Formula	Space group	System	Method	Theoretical E$_{g}$ [eV]
BiSc$_{3}$Te$_{2}$	I4/mmm	(100) slab, 8.3 Å slab	r²SCAN	0.00
YCaO$_{2}$Cl	C2/m	(010) slab, 5.9 Å slab	GGA-PBEsol	3.45
Cu2CaSiTe4	Fmm2	-	vdW-DF	1.24
Ag$_{3}$AuPt$_{2}$	P$\bar{3}$m1	(0001) slab, 14.1 Å slab	vdW-DF-cx	0.00